Calculated properties

GGA-PBEsol predicts that Ga4Al2Sb3N3 (Pm, No. 6) has a volume of 18.7 Å³/atom.

GGA-PBE predicts that ordered Cs0.5KRb0.5NO8Br (C222, No. 21) has a volume of 18.0 Å³/atom.